Calculated properties

Calculations on Al4P2BiAs in I-4 with HSE06 yield an E_form of -0.48 eV per atom.